Formula & Case & Functional & Remark & Stable charge state q at EF = EV (amorphous InGa3Zn2O8) [e] & Defect charge state with the Fermi level at the conduction band edge of amorphous InGa3Zn2O8 [e] \\
\hline
In substituting for Al near the a-Al2O3/a-InGa3Zn2O8 interface & a-Al2O3 side, 2.3 Å from interface 2, site with 4 O nearest neighbors & DFT-HSE06 & one site in one model; shallow levels aren't counted & 2 & 0.00 \\
Zn substituting for Hf near the a-HfO2/a-InGa3Zn2O8 interface & a-HfO2 side, 0.9 Å from interface 2, site with 6 O nearest neighbors & HISS & one site in one model; shallow levels aren't counted; includes a wider rearrangement of the stack & 2 & -2 \\